SnZnTe2 (space group R3m)
functional: DFT-LDA
theoretical smallest direct gap: 0.589 eV

TaNb2N3 (space group P-6m2), Sb substituting for Nb, 1 in 8
functional: PET-OMat-S (machine-learned potential)
substitution energy: 5.48 eV

LiC(100) (space group Immm), film thickness 10.9 Å
functional: DFT-LDA
ionization energy: 6.22 eV

InAl2AsSb2 (space group Cm)
functional: GGA-PBE
mean electron mass: 0.04 m_e

ordered MoSe0.75S1.25 (space group Cm), neutral Se antisite on the Mo site (site 1 of 4), supercell size: 24 atoms
functional: r2SCAN+D3(BJ)
mean outward shift of the defect site's first shell of neighbours: 0.092 Å
largest shift of a host atom: 0.200 Å

HfSnGe2O8 (space group C222)
functional: GGA-PBE
shear modulus (Hill average): 59.45 GPa
Young's modulus (Hill average): 158.6 GPa
highest zone-centre vibration of the computed cell: 805.2 cm⁻¹
energy of mixing from SnGeO4 and HfGeO4 in the I-4m2 structure: 4.316 meV/atom
Poisson's ratio (Hill average): 0.334
longitudinal speed of sound in a polycrystal: 6.173 km/s

Ni6AlBi (space group Pmm2)
functional: SCAN
density of states within about 0.4 eV of the Fermi level: 0.805 states/eV per atom

hcp metallic silver(0001), film thickness 9.5 Å
functional: GGA-PBE
remark: doubtful: it includes the strain energy of another functional's geometry
surface energy: 0.70 J/m2
experiment: Ag (Fm-3m): mean surface energy = 1.14 J/m²

Li4SrP2(10-10) (space group R-3m), film thickness 6.1 Å
functional: GGA-PBE
remark: doubtful: it includes the strain energy of another functional's geometry
surface energy: 0.97 J/m2

TiSnO4 (space group I-4m2)
functional: DFT-LDA
lattice constant a: 3.815 Å
lattice constant c: 10.22 Å

rhombohedral arsenic, nanosheet, number of layers: 1
functional: r2SCAN+D3(BJ)
electron affinity: 3.73 eV

ordered MoS0.75Te1.25 (space group P3m1), substitutional Sb impurity at the Te site (site 1 of 5), 1/15 substitution
functional: DFT-LDA
remark: doubtful
net spin moment of the cell: 0.000 μB
largest spin moment on one atom: 0.000 μB